Calculated properties

crystal & system & functional & remark & integrated absorption intensity A gained per cell, as for one IR line of equal height [km/mol] \\
\hline
(1̄11) facet of monoclinic HfO₂ hydroxylated to 2.3 terminal and 2.3 bridging OH sites per nm² & gain peak (mostly the antisymmetric deformation of CH3 bonded to N; the higher in wavenumber of 2 such) in the infrared difference spectrum (after less before, reacting groups only, field normal to the surface, 20 cm-1 line width) of the step O-H* + SiMe2(NMe2)2 → O-SiMe2(NMe2)* + HNMe2, 1.3 nm² surface cell & r²SCAN+rVV10 & not checked against measurements; the product may have lower forms & 7.3 \\
α-cristobalite SiO2(101) with 4.9 single silanols per nm² & gain peak (mostly the O-H stretch of hydrogen-bonded OH bonded to Si; the higher in wavenumber of 2 such) in the infrared difference spectrum (after less before, reacting groups only, field normal to the surface, 20 cm-1 line width) of the step Hf-O-H* + SiCl4 → Hf-O-SiCl3* + HCl (earlier: HfCl4 binds at O-H and loses Cl as HCl, then H2O replaces the grafted group's Cl with OH, releasing HCl (three times)), 1.6 nm² cell & r²SCAN+rVV10 & not checked against measurements; the product may have lower forms & 230 \\
otherwise H-covered Si(110) & gain peak (mostly the Si-H stretch of SiH bonded to three Si) in the infrared difference spectrum (after less before, reacting groups only, field normal to the surface, 20 cm-1 line width) of the step SiHCl3(g) → SiHCl2* + Cl* (at two bonded surface atoms (bare Si and bare Si)), 1.3 nm² cell & r²SCAN+rVV10 & not checked against measurements; this method's intensities are noisy on Si and Ge, and weak ones by twofold or more; the product may have lower forms & 14 \\
bare α-Al2O3(0001) & gain peak (mostly the C-H stretch of CH3 bonded to N; the highest in wavenumber of 3 such) in the infrared difference spectrum (after less before, reacting groups only, field normal to the surface, 20 cm-1 line width) of the step SiMe3(NMe2) → SiMe3* + NMe2*, 1.4 nm² cell & r²SCAN+rVV10 & not checked against measurements; the product may have lower forms & 13 \\
H-terminated Ge(100)-(2×1) (one H per dimer atom) & gain peak (mostly the antisymmetric N-C stretch of CH3 bonded to N) in the infrared difference spectrum (after less before, reacting groups only, field normal to the surface, 20 cm-1 line width) of the step Ge-H* + SiMe3(NMe2) → Ge-NMe2* + SiHMe3, 1.3 nm² surface cell & r²SCAN+rVV10 & not checked against measurements; this method's intensities are noisy on Si and Ge, and weak ones by twofold or more; the product may have lower forms & 3.0 \\
β-Si₃N₄(0001) surface terminated with 6.0 NH₂ and 6.0 NH per nm² & gain peak (mostly the twist of NH2 bonded to Mo and Si) in the infrared difference spectrum (after less before, reacting groups only, field normal to the surface, 20 cm-1 line width) of the step Mo(CO)6 → Mo(CO)5* + CO, 1.5 nm² surface cell & r²SCAN+rVV10 & not checked against measurements; the product may have lower forms & 30 \\